Computed values

At the B3LYP-D4/C-PCM level, the first transition structure for scission of the Zr-O bond of Zr(OH)3-OZr(OH)3, a molecular model of ZrO2, by the Cl⁻ ion in water (3 further explicit waters, etchant at 1 mol/L, a path on which the metal first binds the new group; at this point: Zr-Cl forms) shows an angle between the forming bond and the bond to the leaving group of 97 degrees.